DFT results

With r2SCAN+rVV10, we obtain for CsSn2Cl6 (space group Fm-3m) a magnetization M of 0.0 μB/atom.